Simulation summary

Calculations on H2 adsorbed on Ru(0001) with 1 ML of H in fcc hollow sites (1.01 nm² surface unit cell) with transition-state theory on r²SCAN+rVV10 (remark: not checked against measurements) yield a base-10 logarithm of the Arrhenius A factor for non-dissociative desorption in s⁻¹ at 250 °C of 11.2, a log10(k_des/s⁻¹) for molecular desorption at 150 °C of 11.7, a log10(k_des/s⁻¹) for molecular desorption at 250 °C of 11.7, a log10(k_des/s⁻¹) for molecular desorption at 350 °C of 11.6 and a log10(k_des/s⁻¹) for molecular desorption at 450 °C of 11.5.
With transition-state theory on r²SCAN+rVV10, we obtain for H2 adsorbed on a full inhibitor layer of bis(dimethylamino)dimethylsilane (bound by SiMe2(NMe2)2 + H* → SiC4H12N* + C2H7N; 2.0 per nm²) on β-Si3N4(0001) with 6.0 OH/nm² and 6.0 NH/nm² (1.50 nm² surface unit cell) (remark: this method missed its lab check on layers' densities and losses; the slab has a lower form) a base-10 logarithm of the Arrhenius A factor for non-dissociative desorption in s⁻¹ at 250 °C of 10.9, a log10(k_des/s⁻¹) for molecular desorption at 150 °C of 11.6, a log10(k_des/s⁻¹) for molecular desorption at 250 °C of 11.5, a log10(k_des/s⁻¹) for molecular desorption at 350 °C of 11.4 and a log10(k_des/s⁻¹) for molecular desorption at 450 °C of 11.3.
With transition-state theory on r²SCAN+rVV10, we obtain for H2 adsorbed on a full inhibitor layer of HCOOH (bound by HCOOH + OH* → CHO2* + H2O; 1.4 per nm²) on methyl-terminated amorphous SiO2 with residual OH (2.8 Si-CH3 and 1.4 OH per nm²), a model of SiOCH (1.45 nm² surface unit cell) (remark: this method missed its lab check on layers' densities and losses; one patch of a glass that a learned potential made; the slab may have a lower form) a base-10 logarithm of the Arrhenius A factor for non-dissociative desorption in s⁻¹ at 250 °C of 12.1, a log10(k_des/s⁻¹) for molecular desorption at 150 °C of 12.3, a log10(k_des/s⁻¹) for molecular desorption at 250 °C of 12.3, a log10(k_des/s⁻¹) for molecular desorption at 350 °C of 12.2 and a log10(k_des/s⁻¹) for molecular desorption at 450 °C of 12.2.
Calculations on H2 adsorbed on a full inhibitor layer of iodoethane (bound by EtI → C2H5* + I*; 2.7 per nm²) on bare Cu(111) (1.48 nm² cell) with transition-state theory on r²SCAN+rVV10 (remark: this method missed its lab check on layers' densities and losses) yield a base-10 logarithm of the Arrhenius A factor for non-dissociative desorption in s⁻¹ at 250 °C of 11.8, a log10(k_des/s⁻¹) for molecular desorption at 150 °C of 12.3, a log10(k_des/s⁻¹) for molecular desorption at 250 °C of 12.3, a log10(k_des/s⁻¹) for molecular desorption at 350 °C of 12.2 and a log10(k_des/s⁻¹) for molecular desorption at 450 °C of 12.1.